With SevenNet-0 (machine-learned potential), we obtain for the HfGeO4(100) surface [P4/nbm] (film 5.1 angstroms in thickness) a γ_surf of 0.72 J m-2. With r²SCAN, we obtain for a neutral Sr antisite on the La site (site 1 of 2) in ZrLa2SrO6 [R3] (70-atom supercell, elemental reference states) a defect formation enthalpy ΔHf of 4.07 eV. Calculations on the SnCuBa(100) surface [P4/nmm] (film 7.0 angstroms in thickness) with DFT-LDA (remark: doubtful: it includes the strain energy of another functional's geometry) yield a γ_surf of 0.90 J m-2. With TPSS, we obtain for HgCd2S2Te [Imm2] (remark: doubtful: the gap is so narrow that the bands may be inverted) an average electron effective mass of 0.05 m₀. Calculations on substitutional Ca on the Rh site in RhTi2 [I4/mmm] (1 in every 9 substituted) with GGA-PBEsol yield a near-Fermi-level density of states (DOS, window half-width ≈ 0.4 eV) of 0.826 states/eV per atom. Calculations on BiSnSe [P3m1] with r2SCAN+rVV10 yield a lattice parameter a of 4.312 Å and a c lattice constant of 11.25 Å. With r²SCAN, we obtain for In3S4 [Cmmm] a lattice parameter a of 7.789 Å, a cell parameter along the b axis of 10.66 Å, a c lattice constant of 3.836 Å, a mass density of 4.930 g/cm3, an average distance from each atom to its closest neighbor of 2.649 Å and an average distance from In to its 6 nearest neighbors of 2.688 Å. With r²SCAN, we obtain for the PtZr2Mg(110) surface [P4mm] (film 11.7 angstroms in thickness) a near-Fermi-level density of states (DOS, window half-width ≈ 0.2 eV) of 0.678 states/eV per atom. Calculations on substitutional P on the Te site in a sheet of GeTiTe3 (1 in every 24 substituted) with DFT-LDA (remark: doubtful) yield a work function of 4.81 eV. Calculations on substitutional Cs on the Rb site in cubic perovskite URbO3 (1 in every 8 substituted) with r²SCAN yield a substitution energy E_sub of 0.40 eV. Calculations on the ZnNiPt2(100) surface [I4/mmm] (film 7.8 angstroms in thickness) with AM05 (remark: doubtful: it includes the strain energy of another functional's geometry) yield a γ_surf of 2.35 J m-2. Calculations on substitutional I on the S site (3-fold site) in marrite (PbAgAsS3) (1 in every 12 substituted) with SevenNet-l3i5 (machine-learned potential) yield a substitution energy E_sub of 0.21 eV.